Simulation summary

crystal  symmetry  system  theory  remark  result
amorphous In-Ga-Zn oxide (In:Ga:Zn = 3:1:1)  -  Ga atom (bonded to 4 O; 3.38 Å from the defect) at interstitial H (charge +1; as a hydroxyl; nearest metals In at 2.4 Å, In at 2.8 Å, Zn at 2.8 Å, In at 2.8 Å and In at 2.9 Å)  DFT-r2SCAN  not checked against measurements; a learned potential made the glass; without the cell's charged background, about 0.2 eV higher per unit of positive charge; with the core hole its sign may differ  initial-state Ga 1s core-level binding energy shift relative to the Ga average in the defect-free film 0.38 eV; initial-state Ga 1s core-level binding energy shift relative to the same atom in the defect-free structure 0.06 eV
2H-MoS$_2$  #194  Ir$_\text{Mo}$, Δμ$_i$ = 0 for all elements, relative to the elemental phases  r2SCAN+rVV10 with HSE06 band edges  not checked against measurements  formation energy (E$_F$ = E$_g$/2) 4.38 eV; thermodynamically stable charge state at E$_F$ = E$_{VBM}$ + E$_g$/2 0.00 e
oxygen vacancy near the Al$_2$O$_3$/GaN(0001) interface  -  4.8 Å into the amorphous Al2O3 from interface 1, the Ga face, (0001), of GaN against Al2O3, total charge 0, reaction: the O vacancy + H2 → 2 H on its cations  r2SCAN+rVV10  one path at one site in one model; not checked against measurements  formation energy of the initial state from the neutral site and gas-phase H$_2$ 0.97 eV; transition-state energy relative to the isolated neutral site and gas-phase H$_2$ 1.96 eV; energy change from the isolated neutral site and gaseous H$_2$ to the final state -0.15 eV
GeO$_2$-covered Ge(110)  -  Ge atom (bonded to 1 H at 1.51 Å and 3 O at 1.74 to 1.77 Å; 2.0 Å into the amorphous GeO2 from the interface) in a stack  PBEsol ΔSCF on HSE06 geometries  atoms' shifts narrowly missed their lab check; one small model of the interface; includes this model's interface dipole  Ge 2p core-electron binding energy shift (ΔCEBE), with the average inside the germanium set to zero 1.36 eV; initial-state component of the Ge 2p chemical shift from the mean peak position inside the germanium -0.25 eV; core-hole screening contribution to the Ge 2p shift with respect to the average line inside the elemental germanium 1.61 eV
BeO  P63mc  I1 stacking fault on (0001), under 3% tensile strain along the plane's normal, counting the work against that constant stress  PBEsol on r2SCAN geometries  -  electron potential energy discontinuity at the fault, positive if higher on the cation-face side -0.095 eV
the gas-phase dissociative ionization e⁻ + PhCF3 → Ph⁺ + CF3 + 2 e⁻  -  parent molecule: trifluoromethylbenzene  B2GP-PLYP-D3(BJ)//ωB97X-D3(BJ)  this method's mean absolute error is over its lab check's limit  thermodynamic energy threshold E$_{thr}$ at 0 K 12.84 eV
reaction Mo((CH3)3CNH)(NH2)* → Mo((CH3)3CNH)(NH)* + H* on Mo/N-terminated β-Mo2N(001)  -  -  RPBE//rev-vdW-DF2  this method puts whole depositions too far uphill; the program warned about an electronic state  reaction energy with each species adsorbed separately 0.05 eV
InGaZnO$_4$ in the amorphous state  -  O atom (neighbours Ga at 1.95 Å (which has 5 O), Zn at 2.06 Å (4 O), In at 2.12 Å (5 O), In at 2.29 Å (5 O); 1.58 Å from the defect) at an O vacancy (charge +2; the missing O was bonded to 1 In, 1 Ga and 2 Zn; nearest metals Ga at 2.0 Å, Zn at 2.1 Å, Zn at 2.2 Å, In at 2.4 Å and Ga at 3.5 Å)  r2SCAN with a full core hole  such values missed their lab check; a learned potential made the glass  O K-edge absorption onset shift relative to the same atom without the defect 0.69 eV; centre-of-gravity shift of the O K-edge absorption spectrum with respect to the same atom in the defect-free cell 0.27 eV